DFT results

r2SCAN meta-GGA run on rhombohedral MgCdHg3Te5 [R3m] finished: cell volume per atom = 35.1 Å³/atom
DFT (PBEsol) run on rhombohedral MnCr2SnO6 [R3] finished: largest local spin magnetic moment μ_spin = 4.066 Bohr magnetons
HSE06+BSE run on AlB2N3 [Imm2] finished: n at 589 nm including e–h interaction = 2.162
PBEsol+DMFT run on orthorhombic Mn4Zn3GaGe4 [Amm2] finished: long-time d-shell moment in the paramagnet (maximum over sites) = 2.398 Bohr magnetons, largest instantaneous d-shell magnetic moment = 2.864 Bohr magnetons
r2SCAN+D3(BJ)-ATM run on rhombohedral Na3MoO3F3 [R3], (0001)-plane biaxial strain: -3% finished: average ε_∞ = 2.481, directionally averaged long-wavelength refractive index = 1.575, double refraction (n_e − n_o) = -0.093
OFR2 run on LiO4Cl [I-42m] finished: electron effective mass = 0.71 mₑ
DFT-LDA run on orthorhombic NaAlPoTe [Ima2] (remark: doubtful) finished: orientationally averaged effective hole mass (harmonic average) = 0.643 mₑ
WC run on VPt [P4/mmm], +1% biaxial strain in the (001) plane finished: near-Fermi-level density of states (DOS, window half-width ≈ 0.2 eV) = 0.755 states/eV per atom, average Fermi velocity = 4.193 10⁵ m/s, E_strained − E_unstrained = 4.661 meV atom⁻¹, mean in-plane stress σ_∥ (positive = tensile) = 5.045 GPa
r2SCAN+D3(BJ) run on rhombohedral Ba3GeS4O [R3m] finished: average ε_∞ = 4.338, directionally averaged long-wavelength refractive index = 2.083, double refraction (n_e − n_o) = -0.161
r2SCAN meta-GGA run on NaCdPO4 [I-4] finished: static dielectric constant κ = 5.7
PET-OMat-S (machine-learned potential) run on tetragonal Zr2TiRh [P4/mmm] finished: formation energy from the elements = -0.40 eV atom⁻¹
HSE06 hybrid DFT run on cubic ScZnCoGa [F-43m] finished: elastic tensor component C44 = 59.90 GPa, VRH Poisson's ratio = 0.404, polycrystalline longitudinal sound velocity = 4.761 km s⁻¹, transverse acoustic velocity v_T in polycrystalline form = 1.907 km s⁻¹, elastic-constant Debye temperature T_D = 264.4 K
r2SCAN meta-GGA run on rhombohedral BaPdNiGa [R3m] finished: c-axis resistivity–mean free path product = 54.54 10⁻¹⁶ Ω m²
DFT (PBEsol) run on orthorhombic Rh2CdHg3 [Cmmm], +3% [010] uniaxial strain finished: frequency of the lowest Γ-point optical mode (negative values denote imaginary frequencies) = 60.21 1/cm
r2SCAN+D3(BJ) run on tetragonal MgCdAt4 [I41/a] finished: formation energy from the elements = -0.98 eV atom⁻¹
HSE06 hybrid DFT run on trigonal ZrNiAgAl [P-3m1] finished: near-Fermi-level density of states (DOS, window half-width ≈ 0.2 eV) = 0.389 states/eV per atom, arithmetic mean of the Voigt and Reuss shear moduli = 63.31 GPa, Young's modulus (Voigt–Reuss–Hill average) = 163.9 GPa, elastic tensor component C11 = 232.7 GPa, elastic tensor component C12 = 91.16 GPa, elastic tensor component C13 = 80.67 GPa